First-principles data

Eu2PBr [R-3m], (11-20) surface, 4.2 Å film / PBEsol / magnetic moment 3.50 μB per atom
(100) Ag2Te2Se surface [C2/m], 13.8 Å film / PBEsol / mean distance to the nearest neighbour 2.652 Å / distance between the film's outermost nuclei 11.51 Å / shortest distance between two atoms 2.536 Å
B1 indium(III) arsenide, Te(As), 1 in 16 / PBEsol / substitution energy -0.42 eV
MoAl, film with its surfaces parallel to the (100) planes, about 8 Å thick, with Si for the outermost Al / HSE06 / density of states within about 0.2 eV of the Fermi level 0.590 states/eV per atom